First-principles data

crystal & symmetry & system & functional & remark & result \\
\hline
additional Pt atom in organosilicate glass (SiCOH) with a 25% fraction of CH2 bridging groups & - & charge +2, Fermi level at mid-gap, mean over cells' lowest sites & HSE06 on r²SCAN geometries & not checked against measurements; the glass is a bond-switching model & solution energy referenced to the isolated Pt atom 1.43 eV \\
polar orthorhombic (Pca21) ZrO2 with Ba on 3.12% of the cation sites and W on 3.12% of the cation sites & - & stress-free, one quasi-random Zr30BaWO64 cell & GGA-PBEsol & not checked against measurements & a lattice parameter 5.279 angstrom; unit-cell dimension along the b axis 5.076 angstrom; c-axis lattice parameter 5.098 angstrom \\
α-cristobalite SiO2(101) with an F coverage of 4.9 nm⁻² & - & ligand transfer F* + AlF(CH3)2 → CH3* + AlF2(CH3), which hands CH3 to a top Si atom (originally bonded to 3 O and 1 F), 1.63 nm² cell & ωB97M-V//r²SCAN+rVV10 & not checked against measurements & E_ads of the reactant prior to reaction (more negative = stronger binding) -0.59 eV; reaction energy from the separated reactants to the separated products -0.63 eV; energy of the adsorbed product state with respect to the separated reactants -1.22 eV; product desorption energy 0.59 eV \\
amorphous Ga-Zn oxide (Ga:Zn = 1:2) & - & O atom (bonded to 1 Ga and 3 Zn at 1.93 to 2.07 Å), defect-free, quenched sample 7 & HSE06 on r²SCAN geometries & such values missed their lab check; a learned potential made the glass & NQCC C_Q for ¹⁷O -1.40 MHz \\
tantalum & Im-3m & germanium atoms randomly occupying tantalum lattice sites, 6.0 per 100 lattice sites & GGA-PBEsol & - & atomic RMSD from ideal lattice sites 0.06 angstrom; ε_max, largest principal strain against the volume-matched perfect crystal, in any cell, ±2 pp 0.5 % \\
Ir-site Ta in amorphous Ir45Ta55 & - & mean over sites & RPBE on r²SCAN geometries & the same calculation in r2SCAN missed its lab check; a learned potential made the glass; some hops end in hardly any well; only 1 site gave a value; sites were chosen for an easy hop of the host's atom & vacancy-mechanism activation energy referenced to Ir self-diffusion, ΔEm − Eb with Eb positive for attraction -0.33 eV \\
cubic yttria & Ia-3 & substitutional antimony impurity at the yttrium site (Sb(Y)), on the Y site with 6 O neighbours at a mean 2.28 Å, net spin 0 μB at charge 0 and 1 μB at charge -1, in a metastable form at charge 0 & HISS & one charge is never the lowest (negative U); the carrier changes its orbital on the way; one vibration describes it poorly; the host also self-traps holes; from an extrapolated curve; such barriers missed their lab check, and real ones can be far lower & Marcus hole-capture barrier, q = -1 0.99 eV \\
the reaction MoBr4* → MoBr3* + Br* on Si-terminated Mo3Si(110) precovered with 8.9 Si per nm² & - & 1.35 nm² cell & r²SCAN+rVV10//rev-vdW-DF2 & the same calculation in rev-vdW-DF2 missed its lab check on clean surfaces' barriers; the saddle has no imaginary mode on a rigid slab; the clean surface was searched harder than the layer & ΔETS relative to the clean surface (gas-phase reference for both) 0.58 eV \\
adsorbate-free amorphous InGaZnO4 & - & band of the rock of CH3 bonded to two Zn (the higher in wavenumber of 2 such; one mode per cell) at the reacting site after the step AlMe2* → AlMe* + Me* (earlier: AlMe3 monomer dissociates at its bond to Me), 1.2 nm² cell & GGA-PBEsol & such values missed their lab check in r2SCAN+rVV10; one small patch, and a learned potential made the glass; the product may have lower forms & ν̃_harm 670 cm^-1 \\
RhCl(CO)2 on O-precovered Rh(211) (7.5 O/nm²) & - & 1.07 nm² cell & rev-vdW-DF2 & the layer rearranges into a higher form than its reference, and a lower one may exist & shortest Rh(adsorbate)–Rh(surface) bond length 2.59 angstrom; nearest surface Rh distance from adsorbate C 1.96 angstrom; nearest surface Rh distance from adsorbate Cl 2.41 angstrom; rhodium–carbon bond length in the adsorbate 2.02 angstrom; carbon–oxygen bond length in the adsorbate 1.17 angstrom; rhodium–chlorine bond length in the adsorbate 2.48 angstrom \\
antipolar orthorhombic (Pbca) ZrO2 doped with 6.25 cat.% Ce & - & clamped to the polar phase's (111) plane at +1% biaxial strain, in its own lowest orientation, one quasi-random Zr30Ce2O64 cell & LDA & not checked against measurements & energy relative to the polar o-phase (Pca2_1) film -7.3 meV per formula unit \\
cleavage of the Si–O bond by aqueous F⁻ in the SiF3-OSi(OH)3 cluster model of SiO2 & - & 4 further explicit waters, etchant at 1 mol/L, associative path & LC-ωPBE-D3(BJ)/SMD//B3LYP-D4 & this method missed its lab check & Gibbs energy change ΔG for forming the prereaction complex from the separated reactants at 25 °C 4.2 kJ mol⁻¹; G_rel of the 1st TS (forming Si–F bond, 25 °C, zero at separated reactants) 9.8 kJ mol⁻¹; relative free energy ΔG of the adduct IM1 at 25 °C (separated reactants taken as zero) -37.8 kJ mol⁻¹; free energy of the second transition state (formation of the Si–O bond) relative to the isolated reactants at 25 °C -19.9 kJ mol⁻¹; ΔG of the second intermediate vs. separated reactants (adduct, 25 °C) -35.2 kJ mol⁻¹; free energy of adduct intermediate IM3 with respect to the isolated reactants at 25 °C -0.7 kJ mol⁻¹ \\
P-3m1 HfS2 doped with 1.7×10^21 cm^-3 Ta on Hf sites (11.1% substitution) & - & bulk layered crystal, periodic array of neutral dopants, at the undoped r2SCAN+rVV10 lattice, no spin-orbit coupling & TASK on r²SCAN+rVV10 geometries & not checked against measurements; its carriers are neither clearly free nor bound & VBM shift upon doping, with host-core alignment -0.019 eV; unfolded weight at the valence band edge Ev 100 %; atom-projected weight of Ta at the valence band edge EV 0.2 %; Ev(minority spin) − Ev(majority spin) -0.006 eV \\
polar orthorhombic (Pca21) Hf0.5Zr0.5O2 & - & (011) film at +2% biaxial strain, one quasi-random Hf16Zr16O64 cell, uniform polarization reversal with the polar and spacer layers swapping roles & r²SCAN+rVV10 & - & VTS per cation 34.41 Å^3; calculated band gap (at the transition state) 4.88 eV \\
S diffusion along the symmetrical [1-10] tilt boundary (Σ = 3, (112) boundary plane) in body-centred cubic Mo & - & - & GGA-PBEsol & the same calculation in r2SCAN missed its lab check & substitutional S energy relative to the most stable S site there 0.00 eV; interstitial or interstitialcy S defect energy, with the most stable S state there as zero 1.07 eV \\
cadmium-doped 4H-SiC (P6_3mc) containing 1.3×10²¹ cm⁻³ of substitutional Cd_Si (2.78% of that sublattice) & - & periodic array of neutral dopants, site beside 4 C (hexagonal), at the undoped r2SCAN lattice, site symmetry 3m, no spin-orbit coupling & HSE06 on r²SCAN geometries & not checked against measurements; another form is close in energy, and other methods may prefer it & calculated E_LUMO − E_HOMO of the doped cell over the sampled k-points 0.185 eV \\